Simulation summary

Si(100)-(2×1), with one Cl on each dimer atom, one impact of a neutral 15 eV Ar atom, incident along the normal, aimed at a point 0.1 Å from the highest atom, which is Cl, on a line that passes 0.10 Å from Cl 1.9 Å above the top and 0.67 Å from Si at the top, slab at 0 K, depths below the host's highest atom, negative above it by r2SCAN molecular dynamics (remark: one trajectory, not a mean) -> nearest-neighbor distance of the projectile at t = 1.3 fs 3.70 Å, nearest-neighbor distance of the projectile at t = 8.9 fs 3.05 Å, nearest-neighbor distance of the projectile at t = 16.6 fs 2.41 Å, nearest-neighbor distance of the projectile at t = 25.1 fs 1.86 Å, nearest-neighbor distance of the projectile at t = 29.6 fs 1.77 Å, nearest-neighbor distance of the projectile at t = 62.1 fs 3.41 Å
(0001) facet of a graphite crystal, one impact of a neutral 5 eV Ar atom, impact at 60° to the surface normal on a slab at 0 K, incoming line at perpendicular distances of 1.38 and 1.31 Å from two uppermost C atoms, depth positive below the highest host atom and negative above by r2SCAN molecular dynamics (remark: one trajectory, not a mean) -> nearest-neighbor distance of the projectile at t = 88.4 fs 2.85 Å, nearest-neighbor distance of the projectile at t = 119.6 fs 3.17 Å, nearest-neighbor distance of the projectile at t = 135.2 fs 3.35 Å, nearest-neighbor distance of the projectile at t = 150.7 fs 3.50 Å, nearest-neighbor distance of the projectile at t = 181.9 fs 3.77 Å